the gas-phase dissociation NH2F → NHF + H by CCSD(T)//ωB97X-D3(BJ) (remark: not checked against measurements) -> bond cleavage energy at 0 K 3.82 eV
removal of one chlorine atom from an isolated SiFCl molecule to leave SiF by PBE0-D3(BJ)//ωB97X-D3(BJ) (remark: not checked against measurements) -> bond cleavage energy at 0 K 4.60 eV
gas-phase dissociation Si(iBu)Cl2 → SiCl2 + iBu by ωB97M-V//ωB97X-D3(BJ) (remark: not checked against measurements) -> bond cleavage energy at 0 K 1.82 eV
gas-phase dissociation SiMeBr → SiBr + CH3 by r²SCAN-D4//ωB97X-D3(BJ) (remark: not checked against measurements) -> bond cleavage energy at 0 K 2.85 eV
gas-phase dissociation Si(vinyl)F2 → Si(vinyl)F + F by CCSD(T)//ωB97X-D3(BJ) (remark: not checked against measurements) -> bond cleavage energy at 0 K 5.02 eV
the gas-phase dissociation Si3Cl8 → Si(SiCl3)Cl2 + SiCl3, parent molecule: octachlorotrisilane by ωB97M-V//ωB97X-D3(BJ) (remark: not checked against measurements) -> bond cleavage energy at 0 K 3.25 eV
the gas-phase dissociation Pt(OH) → Pt + OH by B2GP-PLYP-D3(BJ)//ωB97X-D3(BJ) (remark: not checked against measurements; a ground state's spin is unsure) -> bond cleavage energy at 0 K 2.99 eV
gas-phase dissociation In(vinyl) → In + C2H3 by B2GP-PLYP-D3(BJ)//ωB97X-D3(BJ) (remark: not checked against measurements) -> bond cleavage energy at 0 K 2.62 eV
gas-phase dissociation GeCl3(OtBu) → GeCl2(OtBu) + Cl by ωB97M-V//ωB97X-D3(BJ) (remark: not checked against measurements) -> bond cleavage energy at 0 K 3.86 eV
gas-phase dissociation GeMe3(NCO) → GeMe3 + NCO by PBE0-D3(BJ)//ωB97X-D3(BJ) (remark: not checked against measurements) -> bond cleavage energy at 0 K 4.48 eV
NbCl → Nb + Cl (gas phase) by CCSD(T)//ωB97X-D3(BJ) (remark: not checked against measurements) -> bond cleavage energy at 0 K 4.52 eV
removal of one chlorine atom from an isolated CCl4 molecule to leave CCl3 by r²SCAN-D4//ωB97X-D3(BJ) (remark: not checked against measurements) -> bond cleavage energy at 0 K 2.70 eV
removal of one sulfur atom from an isolated TaS2 molecule to leave TaS by PBE0-D3(BJ)//ωB97X-D3(BJ) (remark: not checked against measurements; a ground state's spin is unsure) -> bond cleavage energy at 0 K 5.44 eV
removal of one iodine atom from an isolated RuI3 molecule to leave RuI2 by ωB97M-V//ωB97X-D3(BJ) (remark: not checked against measurements) -> bond cleavage energy at 0 K 1.35 eV
gas-phase Hf(SH)3 fragmentation yielding Hf(SH)2 and SH by CCSD(T)//ωB97X-D3(BJ) (remark: not checked against measurements) -> bond cleavage energy at 0 K 3.78 eV
the gas-phase dissociation AlMe(NH3) → Al(NH3) + CH3 by B2GP-PLYP-D3(BJ)//ωB97X-D3(BJ) (remark: not checked against measurements; a structure keeps a stray imaginary mode) -> bond cleavage energy at 0 K 2.89 eV
gas-phase AlCl2(NC4H8) fragmentation yielding AlCl2 and NC4H8, ligand: pyrrolidino by PBE0-D3(BJ)//ωB97X-D3(BJ) (remark: not checked against measurements) -> bond cleavage energy at 0 K 3.72 eV
removal of one hydrogen atom from an isolated MoO2HCl molecule to leave MoO2Cl by ωB97M-V//ωB97X-D3(BJ) (remark: not checked against measurements) -> bond cleavage energy at 0 K 2.92 eV
removal of one chlorine atom from an isolated ZrCl3(OCH2CF3) molecule to leave ZrCl2(OCH2CF3) by PBE0-D3(BJ)//ωB97X-D3(BJ) (remark: not checked against measurements) -> bond cleavage energy at 0 K 4.93 eV
gas-phase Ru(CO)(NH3) fragmentation yielding Ru(CO) and NH3 by PBE0-D3(BJ)//ωB97X-D3(BJ) (remark: not checked against measurements) -> bond cleavage energy at 0 K 1.22 eV
removal of one nitrogen atom from an isolated BrCN molecule to leave CBr, parent molecule: cyanogen bromide by CCSD(T)//ωB97X-D3(BJ) (remark: not checked against measurements) -> bond cleavage energy at 0 K 7.94 eV
removal of one chlorine atom from an isolated MoCl2(OH) molecule to leave MoCl(OH) by CCSD(T)//ωB97X-D3(BJ) (remark: not checked against measurements) -> bond cleavage energy at 0 K 4.12 eV
the gas-phase dissociation CH2SiMe3 → SiMe3 + CH2, parent molecule: trimethylsilylmethyl radical by B2GP-PLYP-D3(BJ)//ωB97X-D3(BJ) (remark: not checked against measurements) -> bond cleavage energy at 0 K 4.30 eV
the gas-phase dissociation InCl3(AsH3) → InCl2(AsH3) + Cl by ωB97M-V//ωB97X-D3(BJ) (remark: not checked against measurements) -> bond cleavage energy at 0 K 3.91 eV